Calculated properties

stepped Si(001)-(2×1) with rebonded SB steps, H-terminated except at the reaction site, reaction GeH4(g) → GeH3* + H* (dissociative adsorption) at the two atoms of the upper terrace's last dimer (bare Si and bare Si), 4.73 nm² cell by transition-state theory on rev-vdW-DF2//r²SCAN+rVV10 (remark: r2SCAN+rVV10 missed its lab check on barriers) -> decadic logarithm of the rate per available site in 1/s, from the gas phase over the barrier, at 1 Torr and 400 °C 2.0, decadic logarithm of the rate per available site in 1/s, from the gas phase over the barrier, at 1 Torr and 600 °C 2.2, decadic logarithm of the rate per available site in 1/s, from the gas phase over the barrier, at 1 Torr and 800 °C 2.4, decadic logarithm of the rate per available site in 1/s, from the gas phase over the barrier, at 1 Torr and 1000 °C 2.5, log10 of the rate coefficient in s⁻¹ for crossing the barrier out of the adsorbed state at 400 °C 10.1
Si0.5Ge0.5(100)-(2×1), with one H on each dimer atom, etch step (*GeH)(*Si)2SiH + H2O(g) → (*Si)2SiH(OH) + *GeH2 (H2O breaking the Si-Ge dimer bond), at the Si that starts bonded to H at 1.49, Si at 2.35, Si at 2.36 and Ge at 2.46 Å, whose 2.46 Å bond breaks, 1.22 nm² cell by transition-state theory on HSE06-D3(BJ)//r²SCAN+rVV10 with a ωB97M-V cluster correction (remark: r2SCAN+rVV10 missed its lab check on barriers; one random arrangement of the alloy) -> log base 10 of the number of barrier crossings per second per open site from the gas at 25 °C and 1 Torr -15.4, log base 10 of the number of barrier crossings per second per open site from the gas at 250 °C and 1 Torr -7.6, log base 10 of the number of barrier crossings per second per open site from the gas at 600 °C and 1 Torr -3.3, common logarithm of the rate coefficient in s⁻¹ for crossing the barrier from the adsorbed state at 25 °C -9.3, common logarithm of the rate coefficient in s⁻¹ for crossing the barrier from the adsorbed state at 250 °C -0.6
a-SiO2 surface, OH coverage 4.1 nm⁻², etch step (*O)3Si(OH) + H2O(g) → (*O)2Si(OH)2 + *OH (H2O breaking the Si-O back bond), at a site where one Si atom starts bonded to O at 1.60, O at 1.63, O at 1.64, O at 1.64 Å, 1.45 nm² cell by transition-state theory on rev-vdW-DF2//r²SCAN+rVV10 (remark: r2SCAN+rVV10 missed its lab check on barriers; a higher saddle may lie on the way; one patch of a glass that a learned potential made; one site of one small amorphous model; the surface is metastable, as it has a lower form) -> log10 of the rate in s⁻¹ at which a free site reacts over the barrier with the gas at 1 Torr, 25 °C -14.1, log10 of the rate in s⁻¹ at which a free site reacts over the barrier with the gas at 1 Torr, 250 °C -7.4, log10 of the rate in s⁻¹ at which a free site reacts over the barrier with the gas at 1 Torr, 600 °C -3.7, log10 of the unimolecular rate constant in s⁻¹ at 25 °C, adsorbed state to transition state -11.8, log10 of the unimolecular rate constant in s⁻¹ at 250 °C, adsorbed state to transition state -1.5, log10 of the unimolecular rate constant in s⁻¹ at 600 °C, adsorbed state to transition state 4.0
adsorbate-free GaAs(001) with the c(4×4)α structure, reaction Zn(CH3)2(g) → ZnCH3* + CH3* (dissociative adsorption; ZnCH3 goes to the Ga atom and CH3 to the As atom) at the two atoms of one dimer (bare Ga and bare As), the dimer is the middle one of its block, 1.28 nm² cell by transition-state theory on RPBE//r²SCAN+rVV10 (remark: r2SCAN+rVV10 missed its lab check on barriers; a barrierless path may exist; a lower path may exist) -> decadic logarithm of the rate per available site in 1/s, from the gas phase over the barrier, at 1 Torr and 400 °C -7.6, decadic logarithm of the rate per available site in 1/s, from the gas phase over the barrier, at 1 Torr and 550 °C -5.8, decadic logarithm of the rate per available site in 1/s, from the gas phase over the barrier, at 1 Torr and 700 °C -4.5